Calculated properties

| Compound | System | Functional | Remark | Result |
|---|---|---|---|---|
| hydroxylated α-Al2O3(0001) slab carrying 15.3 bridging OH groups per square nanometer of surface | Ir atom (in a molecule with no bond to the surface; bonded to 6 O) of intact adsorbed Ir(acac)3, coverage 0.73 per nm² | r2SCAN ΔSCF on r2SCAN+rVV10 geometries | not checked against measurements; less sure for a transition metal in a compound | core-level Ir 4f7/2 binding-energy shift (relative to Ir bonded to 6 O in gaseous Ir(acac)3) -0.46 eV; initial-state part of the Ir 4f7/2 shift (relative to Ir bonded to 6 O in gaseous Ir(acac)3) 0.08 eV; final-state (screening) part of the Ir 4f7/2 shift (relative to Ir bonded to 6 O in gaseous Ir(acac)3) -0.54 eV |
| clean Cu(111) | Ir atom (bonded to 5 C, and to 4 Cu of the surface) of intact adsorbed (1,3-cyclohexadiene)(methylcyclopentadienyl)iridium, coverage 0.67 per nm² | RPBE ΔSCF on r2SCAN+rVV10 geometries | not checked against measurements; partly dissociated, with a bond stretched by over 18%; less sure for a transition metal in a compound | core-level Ir 4f7/2 binding-energy shift (relative to Ir bonded to 9 C in gaseous Ir(MeCp)(chd), after adding the adsorbate-free surface's work function) -1.31 eV |